Calculated properties

According to transition-state theory with Eckart tunneling on PW6B95-D3(BJ)//ωB97X-D3(BJ), the gas-phase oxidative addition of CH$_3$CH$_2$I to the N,N'-dimethylacetamidinate complex Ir(Me-amd)(CO), forming Ir(Me-amd)(C$_2$H$_5$)I(CO) (Me-amd: N,N'-dimethylacetamidinate) (remark: the same calculation in ωB97M-V missed its lab check on rates; overstated, as the saddle lies below the reactants; may be far slower at low pressure; backside and radical paths weren't searched) has a log₁₀[k$_∞$(100 °C)/(cm³ molec⁻¹ s⁻¹)] of -9.7, a log₁₀[k$_∞$(200 °C)/(cm³ molec⁻¹ s⁻¹)] of -10.2, a log₁₀[k$_∞$(300 °C)/(cm³ molec⁻¹ s⁻¹)] of -11.1 and a log₁₀[k$_∞$(400 °C)/(cm³ molec⁻¹ s⁻¹)] of -11.8.
According to LAK on r²SCAN geometries, an O atom (bonded to 2 In and 1 Ga at 1.88 to 2.13 Å) in In-Ga-O in the amorphous phase (In:Ga at. ratio 2:1) (defect-free, quenched sample 6) (remark: such values missed their lab check; a learned potential made the glass) has an oxygen-17 quadrupolar coupling C_Q of 3.45 MHz.
According to DFT (r2SCAN), an O atom (bonded to 1 In and 2 Ga; 2.71 Å from the defect) at an O vacancy holding one H (charge +1; as H on metal; the missing O was bonded to 2 Ga and 1 Zn; nearest metals Ga at 1.7 Å, Ga at 1.7 Å, Zn at 2.6 Å, Ga at 3.5 Å and Zn at 3.5 Å) in amorphous multicomponent oxide with In, Ga and Zn cations in a mole ratio of 2:3:1 (remark: not checked against measurements; a learned potential made the glass; includes a lasting rearrangement of the glass; without the cell's charged background, about 0.2 eV higher per unit of positive charge; with the core hole its sign may differ) has an O 1s BE shift (initial state only) vs. mean O BE of the defect-free film of 0.29 eV and an initial-state ΔBE(O 1s) vs. the same atom without the defect of -0.23 eV.
According to rev-vdW-DF2, the reaction Hf(NH3)CpCl* → Hf(NH2)CpCl* + H* on Hf/N-terminated HfN(100) (remark: this method missed its lab check; the barrier may be too low, as DFT didn't follow the whole path) has an energy barrier for the surface reaction from the adsorbed initial state of 0.75 eV.
At the B3LYP-D4/C-PCM level, IM3 in the aqueous-phase attack of HF on the Si-N bond of SiF$_3$-NHSiH$_3$ (Si₃N₄ cluster model) (4 further explicit waters, etchant at 1 mol/L, associative path; at this point: adduct) shows a Si–N(leaving group) distance of 1.960 Å, a new Si–O bond length of 1.843 Å and an angle subtended at the central atom by the added group and the leaving group of 89 deg.
At the DD-RSH-CAM level, substitutional P on the S site ($\mathrm{P_{S}}$) in cubic ordered ZnSe$_{0.25}$S$_{0.75}$ in P-43m, No. 215 (an ordered alloy) (remark: this method missed its lab check) shows a lower end of the stable charge-state range of -1 e.
According to r²SCAN+rVV10, the Ru/o-Hf$_{0.5}$Zr$_{0.5}$O$_2$/Ru stack in short circuit ((111)-oriented Pca2_1 film, (0001)-oriented metal) (6 cation planes thick, ordered alloy, hcp Ru strained to fit the film, abrupt single-domain model, polarization counted from cubic fluorite, with Nb in place of the metal of the electrode's first plane at its top interface, polarized away from the top interface, planes counted from the interface that the polarization points away from) (remark: not checked against measurements) has a mean Bader charge per cation in cation plane 1 of 2.46 e, a mean Bader charge per cation in cation plane 2 of 2.67 e, a mean Bader charge per cation in cation plane 3 of 2.67 e, a mean Bader charge per cation in cation plane 4 of 2.67 e, a mean Bader charge per cation in cation plane 5 of 2.67 e and a mean Bader charge per cation in cation plane 6 of 2.50 e.
At the rev-vdW-DF2 level, the reaction Ni(tmeda)(C2H5)Cl* + H* → Ni(tmeda)Cl* + C2H6* on Al-terminated NiAl(100) (tmeda: tetramethylethylenediamine) (remark: this method puts whole depositions too far uphill; a bond is so stretched that an adsorbate may be little more than its pieces; a pose with a barely broken bond is lower) shows an energy change of the surface reaction, each species adsorbed on its own of -1.98 eV.
At the DFT (r2SCAN) level, Cd_Ga at the Ga core of the 90° Shockley partial dislocation in cubic GaSb (gallium antimonide) in F-43m, No. 216 (Burgers vector 1/6⟨112⟩, line along ⟨110⟩, glide plane (111), core structure: glide set, with the double-period reconstruction, one defect per 17.3 Å of line) shows a Cd nearest-neighbour distance at the dislocation core (q = -1) of 2.79 Å, a Löwdin atomic charge of Cd at the dislocation core (defect charge state -1) of 1.18 e, a separation between the most favourable binding site and the centre of the dislocation core in charge state -1 of 3.3 Å and a Voronoi excess volume, before segregation, of its most favourable core site at charge -1 of 6.4 %.
At the optB88-vdW//rev-vdW-DF2 level, the reaction Co(tmeda)Cl2* → Co(CH3N(CH3)CH2CHN(CH3)CH3)Cl2* + H* on Si-terminated CoSi2(111) precovered with 6.1 Co per nm² (1.49 nm² cell, tmeda: tetramethylethylenediamine) (remark: the same calculation in rev-vdW-DF2 missed its lab check on clean surfaces' barriers; an adsorbed state may be short-lived; the barrier may be too high, as the path starts above the reactants' lowest state) shows an energy barrier for the surface reaction from the adsorbed initial state of 1.35 eV.
At the rev-vdW-DF2 level, IrH(PF$_3$)$_4$* → Ir(PF$_3$)$_4$* + H* on Ir(111) already carrying 5.0 × 10¹⁴ O adatoms/cm² (1.61 nm² cell) (remark: the saddle is mainly another motion than the bond's breaking) shows a r(Ir···H) of the scissile bond in the transition structure of 1.92 Å, a magnitude of the imaginary vibrational wavenumber at the saddle point, slab kept rigid of 70 cm^-1, a q$_{ads}$(TS), net Bader charge of 0.35 e and a ZPE(TS) − ZPE(reactant state) of -0.05 eV.
According to PBE0-D3(BJ)/SMD//B3LYP-D4, the aqueous cleavage of the In-O bond of In(OH)$_2$(H$_2$O)-OSn(OH)$_3$ (a cluster model of an oxide of In, Ga, Zn or Sn, such as IGZO or ITO) by H$_3$PO$_4$ (3 further explicit waters, etchant at 1 mol/L, a path on which the metal first binds the new group) (remark: this method missed its lab check; includes the metal's uptake of water; the metal may hold too few waters; forms with a further bridge, which can be much lower, were left out) has a free energy of the pre-reaction complex with respect to the isolated reactants at 25 °C of -101.8 kJ/mol, an activation free energy from the separated reactants to the first transition state (In–O bond formation) at 25 °C of -94.1 kJ/mol and a G(product complex) − G(separated reactants) at 25 °C of -99.4 kJ/mol.
At the collision theory for hard spheres 5 Å across level, the ligand-exchange pathway from In(CH$_3$)$_2$F + Al(CH$_3$)$_3$ to In(CH$_3$)$_3$ + Al(CH$_3$)$_2$F in the gas phase (remark: not checked against measurements; no saddle was found, and the real rate may be far lower) shows a log10 of an upper bound on the high-pressure-limit rate coefficient in cm³ molecule⁻¹ s⁻¹ at 100 °C of -9.5, a log10 of an upper bound on the high-pressure-limit rate coefficient in cm³ molecule⁻¹ s⁻¹ at 200 °C of -9.5, a log10 of an upper bound on the high-pressure-limit rate coefficient in cm³ molecule⁻¹ s⁻¹ at 300 °C of -9.4 and a log10 of an upper bound on the high-pressure-limit rate coefficient in cm³ molecule⁻¹ s⁻¹ at 400 °C of -9.4.
According to HSE06 ΔSCF on r²SCAN geometries, substitutional Cl on the C site ($\mathrm{Cl_{C}}$) in 4H-silicon carbide in P6$_3$mc, No. 186 (4H polytype, charge +1, on the C site with 4 Si at 1.88 to 1.90 Å, atom: Cl with 4 Si at 2.25 to 2.62 Å, part of the defect) (remark: such values missed their lab check, which had only other elements; the ground state's spin is unsure) has a Cl 2p core-level binding energy shift relative to substitutional Cl on the C site in charge state +3 of -1.15 eV.
At the r²SCAN-D4//ωB97X-D3(BJ) level, the ligand-exchange pathway from RuH$_2$(O)F$_2$ + AlH$_3$ to RuH$_3$(O)F + AlH$_2$F in the gas phase (remark: not checked against measurements; a species has a lower, rearranged form) shows a heat of reaction ΔH at 298 K of -205.2 kJ/mol.
According to DD-r²SCAN, a Ga vacancy ($\mathrm{V_{Ga}}$) in zinc-blende gallium phosphide (net spin 2 μB at charge -1 and 1 μB at charge -2) has a (2-/-) double acceptor level above the valence band of 0.89 eV and a (2-/-) double acceptor level below the conduction band of 1.47 eV.
At the HISS level, a vacant O site near the interface of the HfO$_2$/SiO$_2$ stack on the (001) face of Si (4.6 Å into the amorphous HfO2 from interface 3, the second interface of SiO2 with HfO2, at a site bonded to 3 Hf) (remark: one site in one model; includes a wider rearrangement of the stack; not converged with the cell's size; a lower structure may be missing; the same calculation in HSE06 missed its lab check) shows a U_eff (q = +1) of -0.94 eV.
At the DFT (r2SCAN) level, cubic CuI (copper(I) iodide) in F-43m, No. 216 (in shear on (111) along [-1-12], other stresses relaxed) shows a stiffness of the softest long-wavelength acoustic mode at a shear strain of 28% of 0.6 GPa.
At the r²SCAN+rVV10 level, a loss peak (mostly the bend of OH bonded to Hf and Si) in the infrared difference spectrum (after less before, reacting groups only, field normal to the surface, 20 cm-1 line width) of the step O-HfCl3* + H2Se → O-HfCl2(SeH)* + HCl (earlier: HfCl4 binds at O-H and loses Cl as HCl) on α-cristobalite SiO2(101) with 4.9 single silanols per nm² (1.6 nm² cell) (remark: not checked against measurements; the product may have lower forms) shows a loss of infrared intensity per cell, expressed as that of a single line of equal height of 72 km/mol.
According to DFT (r2SCAN), a Zn atom (bonded to 4 O; 3.55 Å from the defect) at an O vacancy holding one H (charge +1; as H on metal; the missing O was bonded to 2 In and 2 Zn; nearest metals Zn at 2.2 Å, Zn at 2.3 Å, In at 2.3 Å, In at 2.6 Å and In at 3.0 Å) in In-Zn-O in the amorphous phase (In:Zn at. ratio 2:1) (remark: such values missed their lab check; a learned potential made the glass) has an electric quadrupole interaction constant C_Q(⁶⁷Zn) of 8.0 MHz and an asymmetry parameter η of the electric field gradient tensor of 0.63.
At the PBE0-D3(BJ) on a saddle from the learned potential OrbMol-v2 level, the gas-phase oxidative addition Ir(C2H4)Cp + N2H4 → Ir(C2H4)(NH2)2Cp (remark: not checked against measurements; DFT didn't confirm this saddle) shows an E$_{el}$(TS) − ΣE_el(isolated reactants) for the singlet path of 47.9 kJ/mol.
According to DD-PBE0 on HSE06 geometries, La on Zr's site next to Si on Zr's site in monoclinic ZrO2 in P21/c (charge 0, spin 1/2, about C1 symmetry, nucleus: Zr with 7 O at 2.03 to 2.24 Å, 2.22 Å from the atom with the most spin) (remark: a lower, rearranged state exists; the isotropic part is numerically unsure by about 3 MHz; the isotropic part lacks core polarization) has an isotropic ⁹¹Zr HFCC of 7.31 MHz.
At the DD-r²SCAN + one-dimensional multiphonon theory with HSE06 coupling level, substitutional N on the O site complexed with substitutional N on the O site ($\mathrm{N_{O}}$–$\mathrm{N_{O}}$) in monoclinic hafnium oxide (on the O site with 3 Hf neighbours at a mean 2.08 Å and the O site with 3 Hf neighbours at a mean 2.08 Å, net spin 1 μB at charge +1 and 0 μB at charge 0) (remark: it has rearranged away from the named sites; one charge is never the lowest (negative U); the host also self-traps holes; from an extrapolated curve; depends on where the coupling is taken; such values missed their lab check badly, and real capture can be far faster) shows a direct NMP hole capture cross section, 300 K, charge state 0 of 9.4e-22 cm².
At the rev-vdW-DF2//r²SCAN+rVV10 level, the etch step I(g) → I (on the site's own Ge), with none of the surface's bonds parted (the first reaction of I• near the Ge-Ge back bond of (*Ge)3GeI) on Ge(111), with one H on each top Ge atom (1.25 nm² cell) (remark: r2SCAN+rVV10 missed its lab check on barriers; a barrierless path may exist; a lower path may exist; another bond may react more easily; its electronic state is in doubt; semilocal DFT tends to lower or remove radicals' barriers; the saddle may be that of another motion; without the halogen atom's spin-orbit coupling) shows an energy of the transition state relative to the isolated reactants of -0.46 eV.